{"formula": "clean m-ZrO2(-111)", "case": "P atom (in Cl2P; bonded to 2 Cl, and to O of the surface) of reacted PCl3 (split into Cl2P (on O and Zr) and Cl (on Zr)), coverage 0.75 per nm²", "xc": "PBEsol ΔSCF on r2SCAN+rVV10 geometries", "remark": "not checked against measurements; other products may be lower", "P 2p3/2 CLS relative to P coordinated to 3 Cl in an isolated PCl3 molecule [eV]": -1.56}